DFT results

Formula & System & Functional & Remark & Result \\
\hline
initially bare hexagonal La2O3(0001), after adsorbing 0.8 HBr per nm² & 1.20 nm² cell & r2SCAN+rVV10 & - & initial-state mean Bader charge of the surface oxygen atoms that go on to bond 1 added H -1.38 e; mean Bader charge of surface O bonded to 1 added H, after modification -1.34 e; avg. O-La back bond length, surface before modification, intact bonds, surface O with 1 added H 2.348 Å; mean d(O–La) of intact back bonds, post-modification, surface O with 1 added H 2.531 Å \\
α-cristobalite SiO2(101) with 4.9 single silanols per nm² & reaction Mg-O-H* + Ti(OMe)4 → Mg-O-Ti(OMe)3* + MeOH (next cycle's ligand exchange; following O-H* + MgCp2 → O-Mg(C5H5)* + CpH and then O-Mg(C5H5)* + H2O → O-Mg(OH)* + CpH; the grafted Mg is bonded to two O and one OH of the surface), 1.63 nm² cell & r2SCAN+rVV10 & the starting surface has a lower form; charges from the smooth valence density & Bader atomic charge on the reacting H centre at the saddle point 0.64 e; Bader atomic charge on the reacting Ti centre at the saddle point 2.25 e \\